Computed values

Crystal & Space group & System & Method & Result \\
\hline
Cu2PO4 & I-42m & - & vdW-DF3-opt2 & average discharge voltage to a 1.5 V cutoff vs. Li metal 3.42 V; gravimetric Li capacity (1.5 V lower cut-off) 362 mAh/g; maximum relative contribution of copper reduction to the capacity 100 % \\
triclinic Rb$_{2}$CuHgBr$_{6}$ & No. 1 & metal: Li, role: cathode & r2SCAN+rVV10 & average discharge voltage to a 1.5 V cutoff vs. Li metal 2.68 V; gravimetric Li capacity (1.5 V lower cut-off) 117 mAh/g; volume change on Li uptake down to 1.5 V 12 % \\
monoclinic CaFeF$_{5}$ & No. 15 & - & r2SCAN+U & average discharge voltage to a 1.5 V cutoff vs. Li metal 2.85 V; gravimetric Li capacity (1.5 V lower cut-off) 421 mAh/g; volume change on Li uptake down to 1.5 V -2 % \\
tetragonal BiF$_{5}$ (bismuth(V) fluoride) & No. 87 & - & r²SCAN & average discharge voltage to a 1.5 V cutoff vs. Li metal 4.01 V; gravimetric Li capacity (1.5 V lower cut-off) 441 mAh/g; volume change on Li uptake down to 1.5 V 29 % \\